DFT results

formula & case & method & nearest-neighbour distance d_NN of Zn (neighbour: Te), charge -1 [Å] & displacement of Zn from the lattice site in charge state -1 [Å] \\
\hline
α-As2Te3 & Zn on the As site, at the 4i position with 6 Te nearest neighbours at 2.88 Å on average & DD-RSH-CAM & 2.66 & 0.66 \\